Calculated properties

Formula, Symmetry, measured, Functional, Calculated E_gap [eV]
monoclinic La2O2(SO4) (lanthanum oxysulphate), C2/c, band gap = 5.3 eV (monoclinic), HSE, 6.88